crystal  symmetry  functional  remark  top optical phonon [cm⁻¹]
GeN8Si4Sn  Pm  MACE-MPA-0 (machine-learned potential)  without LO-TO splitting  971